DD-r2SCANH predicts that LiCN (lithium cyanide) [Cc, #9] (at 0.5 gigapascals) has a computed smallest direct gap of 9.582 eV.